Computed values

According to r2SCAN+rVV10, adsorption system of NF3 on hydroxylated HfO2(-111) (monoclinic phase), 2.3 terminal and 2.3 bridging OH nm^-2 (non-dissociative adsorption, θ = 0.76 nm⁻²) (remark: at best metastable, as a reacted form is lower in r2SCAN+rVV10) has a min. d(N–Hf), adsorbate N to surface Hf of 2.71 angstrom, a closest H···F hydrogen-bonding contact, surface O-H as donor of 2.16 angstrom and a largest F-N bond length change upon adsorption of -0.025 angstrom.